4H hexagonal RbNbO3 (stress-free) was studied in r2SCAN+rVV10 (remark: not checked against measurements; the perovskite cell is probably only metastable; the 4H hexagonal cell's phonons weren't tested), where its energy with the perovskite phase taken as zero equals 239.7 meV per formula unit.